a Σ9(221) grain boundary in Mo was studied in PET-MAD (a learned potential), where its boundary energy γ equals 2.01 J/m² and its excess volume ΔV/A equals 0.199 angstrom.

Within PET-MAD (a learned potential), a Σ7 twist (0001) grain boundary in Ru is found to have a boundary energy γ of 1.09 J/m² and an excess volume ΔV/A of 0.130 angstrom.